[DD-PBE0] interstitial molecular O2 in amorphous In-Ga-Zn-O with In:Ga:Zn of 4:2:3 (remark: a learned potential made the glass; not checked against measurements, and a related check on crystals missed): standard deviation over sites beside voids of the effective correlation energy U = 0.19 eV
[LC-ωPBE-D3(BJ)/SMD//B3LYP-D4 with no outer waters] aqueous conversion of [Co(C2H7NO)(H2O)4]²⁺ (octahedral, quartet, ligand bound by 1 alcohol OH and 1 amine N, protonated at coordinated alcohol O) to [Co(C2H7NO)(H2O)3]²⁺ (trigonal bipyramidal, quartet, ligand bound by 1 alcohol OH and 1 amine N, protonated at coordinated alcohol O), balanced by liquid water; ligand, in any protonation state: ethanolamine (remark: not checked against measurements): standard Gibbs energy change at 25 °C = 15.4 kJ/mol
[PBEsol on rescaled r²SCAN geometries] NbAs in I41md, free-standing 1.77 nm thick (001) film, 12 atomic layers, unlike faces with the top one Nb-terminated, with 8.3 H atoms/nm² adsorbed in an ordered layer on the top face (remark: not checked against measurements): adsorption energy per H atom (against ½ H2, negative if bound, without zero-point energy) = -0.91 eV
[detailed balance with unit sticking on RPBE//rev-vdW-DF2] WO2Cl2 on tetragonal WSi2(112) with Si termination (remark: the same calculation in rev-vdW-DF2 missed its lab check on binding energies): log10 of the desorption rate constant in s⁻¹ (200 °C) = 3.5, log10 of the desorption rate constant in s⁻¹ (300 °C) = 6.0, log10 of the desorption rate constant in s⁻¹ (400 °C) = 7.7
[hybrid DFT (HSE06)] diamond cubic silicon in Fd-3m, No. 227, substitutional Rh dopant (Rh_Si), charge 0, spin 1/2, about C3v symmetry, nucleus: Si with 4 Si at 2.35 to 2.36 Å, 6.06 Å from the atom with the most spin, mean of 3 alike (remark: sensitive to the k-mesh): net spin on the atom (in its Voronoi cell) = 0.039 electrons, net s spin on the atom (in its PAW sphere) = 0.004 electrons, net p spin on the atom (in its PAW sphere) = 0.014 electrons, net d spin on the atom (in its PAW sphere) = 0.001 electrons
[ωB97X-D3(BJ)] the gas-phase reaction MoO2Br2 + HOSiH2OSiH2OH → MoO(OSiH2OSiH2OH)(OH)Br2, second reactant: a molecular model of a pair of neighbouring silanols; surface modeled: silica: Hirshfeld charge on the Mo in the first reactant = 0.83 e, H-O distance (reacting bond in the second reactant) = 0.97 Å, H-O Mayer bond order (reacting bond in the second reactant) = 0.93
[r²SCAN+rVV10//PBE0-D3(BJ)] gas-phase reaction CF3CHCHC(CF3)O → CF2CCHC(CF3)O + HF (remark: the same calculation in ωB97M-V missed its lab check on main-group barriers): activation enthalpy at 298 K (one step) = 289.1 kJ/mol
[ωB97M-V//r²SCAN+rVV10] hydroxylated monoclinic ZrO2(-111), with 4.5 bridging OH per nm², reaction O-H* + Ru(EtCp)2 → O-Ru(EtCp)* + EtCpH (Ru(EtCp)2 = bis(ethylcyclopentadienyl)ruthenium) at a full inhibitor layer of butanethiol (bound by BuSH + OH* → C4H9S* + H2O; 3.0 per nm²), less one molecule per cell,, 1.33 nm² cell (remark: not checked against measurements; from a constrained structure, not a true saddle): transition-state energy (relative to the separated reactants) = 1.61 eV, activation barrier (from the adsorbed state) = 2.86 eV, shift of the transition-state energy by the inhibitor (inhibited less uninhibited surface, each at its best site) = 0.60 eV
[DFT (r2SCAN)] W in Im-3m, S trapped at a vacancy, vacancies in equilibrium, under 1 bar of S2, if no compound forms (remark: not checked against measurements): log10 of the solubility in S atoms per host atom (100 °C) = -31.7, log10 of the solubility in S atoms per host atom (400 °C) = -19.2, log10 of the solubility in S atoms per host atom (800 °C) = -13.3
[PBE0-D3(BJ)//ωB97X-D3(BJ)] reaction Sb(CF3)Cl2(g) → Sb(CF3)Cl(g) + Cl(g) (remark: not checked against measurements): bond dissociation energy at 0 K = 3.34 eV
[r²SCAN+rVV10] amorphous SiO2 surface with 4.1 OH groups per nm², band of the wag of SiH2 bonded to I and O (one mode per cell) at the reacting site after the step O-H* + SiH2I2 → O-SiH2I* + HI, in-plane cell area of 1.5 nm² (remark: not checked against measurements; one small patch, and a learned potential made the glass; the product may have lower forms): infrared intensity (per cell, field normal to the surface) = 1.3 km/mol
[rev-vdW-DF2] hydroxylated m-HfO2(-111) with 2.3 terminal and 2.3 bridging OH groups per nm², band of the O-H stretch of hydrogen-bonded OH bonded to two Hf (the lower in wavenumber of 2 such; one mode per cell) at the reacting site after the step O-H* + HfI4 → O-HfI3* + HI, in-plane cell area of 1.3 nm² (remark: not checked against measurements; the product may have lower forms): infrared intensity (per cell, field normal to the surface) = 29 km/mol
[HSE06 on r²SCAN geometries (VASP)] gallium arsenide in F-43m, No. 216, N substituting for As at the (111) coherent twin boundary, rotational twin, defect charge q = 0 (remark: not checked against measurements): segregation energy (on the site nearest the fault plane, negative if bound) = 0.005 eV, segregation energy (on the lowest site near the fault, negative if bound) = 0.004 eV
[r²SCAN+rVV10] Si-doped antipolar orthorhombic Pbca ZrO2 with 6.25% of the cation sites occupied by Si, zero stress, one Zr30Si2O64 special quasirandom structure (SQS) (remark: not checked against measurements): theoretical band gap (counting any defect levels) = 3.98 eV
[PBE0-D3(BJ) on r²SCAN+rVV10 geometries] amorphous SiOC (9 at.% C, no H, modeled as Si42C10O64), reaction Si-O + H2O → Si-OH + H-O of one molecule with one Si-O bond, minimum over the sampled bonds of this type (remark: the same calculation in r2SCAN+rVV10 missed its lab check on reaction energies; the glass is a bond-switching model): reaction energy (from the free gas and the empty glass, negative if favourable) = -1.70 eV
[DFT (r2SCAN)] the L12 Al3Sc(111) / 8.1 Cl atoms per nm² / L12 Al3Sc(111) junction, listed from the bottom up, close-packed rows parallel, the two leads twinned (remark: an idealized interface; a lower structure may exist): shortest Cl-Al distance = 2.34 Å, shortest Cl-Sc distance = 2.45 Å